First-principles data

According to LDA, ZrMoN (space group P4/nmm) (+1% uniaxial strain along [110], other dimensions held) has an electronic density of states near the Fermi level (within about 0.2 eV) of 0.433 states/eV per atom.

According to rVV10, rhombohedral Ca2RuZn3 (space group R-3m, No. 166) has an electronic density of states near the Fermi level (within about 0.2 eV) of 0.553 states/eV per atom.

According to vdW-DF-cx, rhombohedral AlLi2Zn3 (space group R-3m, No. 166) has an electronic density of states near the Fermi level (within about 0.2 eV) of 0.281 states/eV per atom.

According to LDA, Zr2MoAu (space group Fm-3m) has an electronic density of states near the Fermi level (within about 0.2 eV) of 0.764 states/eV per atom, a Fermi velocity averaged over the Fermi surface of 4.354 10⁵ m/s, a VRH shear modulus G of 51.63 GPa, a modulus of elasticity (Hill average) of 140.9 GPa, a C11 of 218.2 GPa and a C12 of 150.1 GPa.